crystal  space group  case  method  remark  result
cubic copper  No. 225  coherent twin boundary with (111) as the twin plane, ε∥ = +2% (biaxial, in-plane, tension positive)  r2SCAN  rough  excess volume per unit fault area, ΔV/A 0.01 Å
cubic aluminium arsenide  No. 216  coherent twin boundary with (111) as the twin plane, rotational twin, free-electron concentration 10×10²⁰ cm⁻³  r2SCAN  -  excess volume per unit fault area, ΔV/A 0.01 Å
Ge  Fd-3m  coherent twin boundary on (111), with 2×10²⁰ free holes per cm³  r2SCAN  -  excess volume per unit fault area, ΔV/A 0.026 Å
hexagonal elemental ruthenium  No. 194  (0001) I2 intrinsic stacking fault, compressed by 3% perpendicular to the plane, with the work term for that constant stress included  r2SCAN  rough  excess volume per unit fault area, ΔV/A 0.07 Å
cubic elemental silicon  No. 227  coherent twin boundary with (111) as the twin plane, p = 2×10²⁰ cm⁻³  r2SCAN  -  excess volume per unit fault area, ΔV/A 0.025 Å
GaSb  F-43m  intrinsic stacking fault on (111), under 2% compressive biaxial strain in the plane  r2SCAN  -  excess volume per unit fault area, ΔV/A 0.016 Å; fault-induced potential step ΔV (electron potential energy), crossing towards the cation face -0.026 eV
hexagonal aluminium nitride  No. 186  IDB* inversion domain boundary on (112̄0)  r2SCAN  -  excess volume per unit fault area, ΔV/A 0.035 Å
hexagonal hafnium metal  No. 194  (0001) I2 intrinsic stacking fault, stretched by 3% perpendicular to the plane, with the work term for that constant stress included  r2SCAN  rough  excess volume per unit fault area, ΔV/A 0.11 Å
hexagonal zinc monoxide  No. 186  IDB* inversion domain boundary on (101̄0), p = 10×10²⁰ cm⁻³  r2SCAN  -  excess volume per unit fault area, ΔV/A 0.062 Å
fault with slip vector ½ × 1/6[112̄] on (111) in a random fcc Ir₀.₅Pt₀.₅ alloy  -  segregation not included  r2SCAN  rough  fault-normal dilatation 0.09 Å
cubic carbon  No. 227  ISF lying in the (111) plane, p = 10×10²⁰ cm⁻³  r2SCAN  -  excess volume per unit fault area, ΔV/A 0.056 Å
cubic carborundum  No. 216  APB on (110), offset in-plane from the ideal structure, free-hole density nh = 2×10²⁰/cm³  r2SCAN  -  excess volume per unit fault area, ΔV/A 0.082 Å
I2-type stacking fault in the (0001) plane of random substitutional hcp Ru₀.₇₅Re₀.₂₅  -  segregation not included  r2SCAN  rough  fault-normal dilatation 0.09 Å
random fcc Au₀.₉₁₇Sn₀.₀₈₃ alloy with an intrinsic stacking fault on (111)  -  segregation not included  r2SCAN  rough  fault-normal dilatation 0.04 Å
cubic indium monophosphide  No. 216  ISF lying in the (111) plane, compressed by 3% perpendicular to the plane, with the work term for that constant stress included  r2SCAN  -  excess volume per unit fault area, ΔV/A 0.026 Å; fault-induced potential step ΔV (electron potential energy), crossing towards the cation face 0.037 eV
cubic boron monoarsenide  No. 216  four-layer ABAB-stacked (hexagonal) inclusion on (111), upper and lower faces combined  r2SCAN  -  excess volume per unit fault area, ΔV/A 0.094 Å; fault-induced potential step ΔV (electron potential energy), crossing towards the cation face -0.124 eV
ZnS  P63mc  inclusion of four cubically stacked layers on (0001), both faces together  r2SCAN  -  excess volume per unit fault area, ΔV/A -0.035 Å; fault-induced potential step ΔV (electron potential energy), crossing towards the cation face -0.043 eV
cubic zinc monoselenide  No. 216  coherent twin boundary with (111) as the twin plane, twinned by rotation, not reflection, both in-plane axes shortened by 2%  r2SCAN  -  excess volume per unit fault area, ΔV/A 0.009 Å; fault-induced potential step ΔV (electron potential energy), crossing towards the cation face -0.001 eV
cubic rhodium aluminide  No. 221  APB on (110), offset by 1/2[11̄1], then slid in plane from the ideal geometry, ε⊥ = 3% (tensile), with the work term at fixed normal stress  r2SCAN  rough  excess volume per unit fault area, ΔV/A 0.22 Å
cubic gallium monophosphide  No. 216  ISF lying in the (111) plane, p = 10×10²⁰ cm⁻³  r2SCAN  -  excess volume per unit fault area, ΔV/A 0.036 Å
I2-type stacking fault in the (0001) plane of random substitutional hcp Ru₀.₉₁₇W₀.₀₈₃  -  segregation not included  r2SCAN  rough  fault-normal dilatation 0.08 Å
GaN  P63mc  inversion domain boundary of the type IDB* on (10-10), under 3% compressive strain along the plane's normal, counting the work against that constant stress  r2SCAN  -  excess volume per unit fault area, ΔV/A 0.037 Å
cubic gallium monoarsenide  No. 216  ISF lying in the (111) plane, short supercell  r2SCAN  -  excess volume per unit fault area, ΔV/A 0.034 Å
hexagonal beryllium monoxide  No. 186  embedded four-layer slab with cubic stacking on (0001), upper and lower faces combined  r2SCAN  -  excess volume per unit fault area, ΔV/A 0.026 Å; fault-induced potential step ΔV (electron potential energy), crossing towards the cation face -0.532 eV